Calculated properties

Compound, System, Method, Remark, Result
"Pca2₁ ZrO₂ with 3.12% Be on cation sites, compensated by vacancies on 1.56% of O sites", "(001) film, 0% biaxial strain, Zr₃₁BeO₆₃ SQS cell, homogeneous polarization switching via Pbcm with O crossing the cation planes", HSE06 on r²SCAN+rVV10 geometries, -, calculated bandgap energy (at the transition state) 4.60 eV
Nb adatom on free-standing 1L 1H-WS₂ with a WS6 nanopore (one W and all six S bonded to it absent), -, r²SCAN+rVV10, this method missed its lab check; includes a lasting relaxation of the sheet; the empty opening is metastable, "E_b at the lowest-energy site, relative to the free atom (positive = bound) 8.61 eV; relative energy of the permeation transition state (reference: isolated atom) -8.29 eV; relative energy of the deepest site (zero: Nb atom in its bulk) -1.85 eV; energy of the penetration transition state referenced to bulk Nb -1.53 eV; energy at the most stable site relative to an adatom on the pristine sheet -6.55 eV; E_TS for penetration vs. adatom on the pristine sheet -6.23 eV"